With PBEsol, we obtain for tetragonal VMo7 (P4/mmm, #123) a line resistivity at 8 nm linewidth and 300 K (square cross-section) of 14.5 uOhm cm.
Calculations on cubic Hf3ZrN4 (Pm-3m, #221) with PBEsol yield a line resistivity at 8 nm linewidth and 300 K (square cross-section) of 16.8 uOhm cm.
With PBEsol, we obtain for Sc3SiSe2 (C2/c) a line resistivity at 8 nm linewidth and 300 K (square cross-section) of 44.7 uOhm cm.
Calculations on tetragonal Pd8In2As (P4/mmm, #123) with PBEsol yield a line resistivity at 8 nm linewidth and 300 K (square cross-section) of 32.6 uOhm cm.
Calculations on trigonal LiHf3Te6 (P-3m1, #164) with PBEsol yield a line resistivity at 8 nm linewidth and 300 K (square cross-section) of 71.7 uOhm cm.
Calculations on trigonal Y2MgS3 (P-3m1, #164) with PBEsol yield a line resistivity at 8 nm linewidth and 300 K (square cross-section) of 45.1 uOhm cm.
With PBEsol, we obtain for tetragonal Zr2N (P42/mnm, #136) a line resistivity at 8 nm linewidth and 300 K (square cross-section) of 21.6 uOhm cm.
Calculations on monoclinic TaSb2 (C2/m, #12) with PBEsol yield a line resistivity at 8 nm linewidth and 300 K (square cross-section) of 125.3 uOhm cm.